DFT results

monoclinic ThTe₂I₂ (space group C2/m, no. 12) | r2SCAN+rVV10 | average frequency weighted by the Th partial VDOS 97 cm-1 | average frequency weighted by the Te partial VDOS 95 cm-1 | average frequency weighted by the I partial VDOS 81 cm-1
rhombohedral LiTbSe₂ (space group R3̄m, no. 166) | r2SCAN meta-GGA | frequency of the strongest IR mode 148 cm-1 | band strength A of the most intense IR absorption 880 km/mol | total infrared absorption intensity 1615 km/mol | ωLO,max 311 cm-1
monoclinic Bi₂Te₂Se (space group P2₁/m, no. 11) | HSE06 + SOC | smallest eigenvalue of the σ/τ tensor at zero doping and 300 K 0.078 ×10¹⁸ per Ω m s | smallest eigenvalue of the σ/τ tensor at zero doping and 600 K 0.92 ×10¹⁸ per Ω m s | smallest eigenvalue of the σ/τ tensor at zero doping and 900 K 2.3 ×10¹⁸ per Ω m s
triclinic GaSeS (space group P1, no. 1) | r2SCAN meta-GGA | refractive index n for polarisation along θ = 46° from z, φ = 40° from x 2.373 | refractive index n for polarisation along θ = 83° from z, φ = 137° from x 2.489 | refractive index n for polarisation along θ = 45° from z, φ = −127° from x 2.993
triclinic Na₄NiTeO₆ (space group P1̄, no. 2) | r2SCAN+U | root-mean-square displacement of Na along one axis at 298 K 0.115 Å | root-mean-square displacement of Ni along one axis at 298 K 0.069 Å | root-mean-square displacement of Te along one axis at 298 K 0.058 Å | root-mean-square displacement of O along one axis at 298 K 0.077 Å
α-gallium oxide (space group R3̄c, no. 167), positive charge carriers (holes) | r2SCAN + SOC | thermoelectric power at 600 K and a carrier density of 1e+18 cm⁻³ 824 μV K⁻¹ | thermoelectric power at 600 K and a carrier density of 1e+19 cm⁻³ 626 μV K⁻¹ | thermoelectric power at 600 K and a carrier density of 1e+20 cm⁻³ 428 μV K⁻¹ | thermoelectric power at 600 K and a carrier density of 1e+21 cm⁻³ 237 μV K⁻¹
Nb2Ir2InSb (space group I-42d) | HSE06 + SOC | intrinsic Seebeck coefficient along the a axis at 600 K -30 μV K⁻¹ | intrinsic Seebeck coefficient along the a axis at 900 K -81 μV K⁻¹ | Sc (undoped, 600 K) -494 μV K⁻¹ | Sc (undoped, 900 K) -380 μV K⁻¹
Ca(OH)2 (space group P21/c), electrons | r2SCAN + SOC | thermoelectric power at 600 K and a carrier density of 1e+18 cm⁻³ -492 μV K⁻¹ | thermoelectric power at 600 K and a carrier density of 1e+19 cm⁻³ -297 μV K⁻¹ | thermoelectric power at 600 K and a carrier density of 1e+20 cm⁻³ -123 μV K⁻¹
tetragonal ordered Cd₀.₅Zn₀.₅O (space group P4̄m2, no. 115) | r2SCAN meta-GGA | average electronic contribution to the dielectric constant 6.34
monoclinic Ge₂Sb₂Te₅ (GST) (space group Cm, no. 8), positive charge carriers (holes) | HSE06 + SOC | max. power factor/τ (Seebeck magnitude ≥ 100 μV/K, T = 600 K) 32 ×10¹⁰ W/(m K² s) | max. power factor/τ (Seebeck magnitude ≥ 100 μV/K, T = 900 K) 54 ×10¹⁰ W/(m K² s)
monoclinic BaF₄ (space group P2₁/m, no. 11), positive charge carriers (holes) | r2SCAN + SOC | thermoelectric power at 900 K and a carrier density of 1e+18 cm⁻³ 865 μV K⁻¹ | thermoelectric power at 900 K and a carrier density of 1e+19 cm⁻³ 666 μV K⁻¹ | thermoelectric power at 900 K and a carrier density of 1e+20 cm⁻³ 468 μV K⁻¹ | thermoelectric power at 900 K and a carrier density of 1e+21 cm⁻³ 269 μV K⁻¹
triclinic AgBi₂F₁₂ (space group P1̄, no. 2) | r2SCAN+rVV10 | dω/dP of the highest-frequency phonon 3.3 cm-1/GPa | −d ln ω_max/d ln V 0.13 | lowest Grüneisen parameter among modes from 50 cm-1 upward -0.1 | K0 23 GPa